rVV10 predicts that Ta2Sn2S7Se (P3m1) (+1.5% uniaxial strain along [11-20]) has a cell volume per atom of 22.3 A^3/atom.

HSE06 gives orthorhombic MoWTaHf (Cmm2) a cell volume per atom of 17.4 A^3/atom.

HISS predicts that tetragonal InZrLu2 (P4/mmm) has a cell volume per atom of 25.9 A^3/atom.

AM05 predicts that tetragonal Rh4W (I4/m) has a cell volume per atom of 13.7 A^3/atom.